PET-OMat-S (machine-learned potential) gives monoclinic ordered Sc₀.₇₅In₀.₂₅N [C2/m] (uniaxially strained by +1.5% along [001]) a strain-induced change in total energy of 2.614 meV/atom and an axial stress under uniaxial loading (tensile positive) of 4.735 GPa. PBEsol gives rhombohedral LiAgTa₂O₆ [R3] ((0001) plane strained biaxially by -1%) an electron effective mass m* of 0.88 m₀. PET-OMat-S (machine-learned potential) predicts that half-Heusler YPtSb ((001) plane strained biaxially by +1%) (remark: without LO-TO splitting) has a highest optical phonon frequency at Γ of 177 cm-1. LDA gives Co2AgPd2Si5 [P4mm] an electronic density of states near the Fermi level (within about 0.2 eV) of 0.505 states/eV per atom. optB88-vdW predicts that orthorhombic Ba₃Ti₂SnO₉ [Cmmm] (uniaxially strained by -1.2% along [100]) has a computed Eg^dir of 2.432 eV. PBE predicts that hexagonal TiMn₆P₄ [P-6m2] has a largest local magnetic moment (spin contribution) of 1.900 μ_B. PBEsol predicts that trigonal Ba₃Si₆N₄O₉ [P3] ((0001) plane strained biaxially by -1.5%) has a strain-induced change in total energy of 4.717 meV/atom and a mean in-plane normal stress in the tension-positive convention of -3.367 GPa. revPBE+D3(BJ) predicts that tetragonal Mg₃Ag₁₃ [P4mm] has an electronic density of states near the Fermi level (within about 0.4 eV) of 0.261 states/eV per atom.